We ran DFT-r2SCAN on an In atom (neighbours O at 2.05, 2.10, 2.13, 2.15 and 2.25 Å; nearest metal Ga at 3.04 Å; 4.07 Å from the defect) at an O vacancy (charge +1; the missing O was bonded to 1 In, 1 Ga and 1 Zn; nearest metals In at 1.9 Å, Zn at 2.1 Å, Ga at 2.3 Å, In at 3.0 Å and In at 3.4 Å) in InGaZnO4 in the amorphous state (remark: not checked against measurements; a learned potential made the glass; it may ionize in a larger cell; this method's Ga and In couplings were 30 to 70% too small in two measured radicals; the isotropic part lacks core polarization; this form is never the stable one in HSE06) and found that its isotropic ¹¹⁵In hyperfine coupling is 93.6 MHz, its principal ¹¹⁵In hyperfine value (smallest in size) is 92.4 MHz, its principal ¹¹⁵In hyperfine value (middle in size) is 92.7 MHz and its principal ¹¹⁵In hyperfine value (largest in size) is 95.7 MHz.